Calculated properties

Crystal; Space group; Case; Theory; Result
Ti4O4TeS3; I4mm; lattice fixed to that of Zr4O4TeS3; r2SCAN+D3(BJ); "hole effective mass (harmonic mean over directions) 0.836 m0; median optical excitation energy 2.539 eV"
PtSeO4; Cmcm; under an applied pressure of 7.5 GPa; r2SCAN; hole effective mass (harmonic mean over directions) 2.031 m0